DFT-r2SCAN predicts that the H-Ta pair (H_i–Ta_Hf) in monoclinic hafnium dioxide in P21/c (charge 0, atom: O with 1 Ta at 1.97 Å and 2 Hf at 2.09 to 2.18 Å, 2.0 Å from the defect) has a Bader charge of O (ground state) of -1.25 e and a change in the Bader charge of O (from the perfect crystal) of 0.04 e.